| Formula | System | Method | Remark | Shortest bond from adsorbate F to surface Ta [Å] |
|---|---|---|---|---|
| HF on an otherwise clean Ta(110) surface | adsorbed without dissociation, 0.81/nm² | vdW-DF2 | at best metastable, as a reacted form is lower in r2SCAN+rVV10 | 2.63 |
| adsorbed ClF3 on the distorted bare c-TaN(100) surface | coverage 0.65 per nm², reacted: split into Cl (on Ta) and 3 × F (on Ta), 3 Cl-F bonds opened | rev-vdW-DF2 | the thin slab distorts; the surface is metastable, as it has a lower form | 1.91 |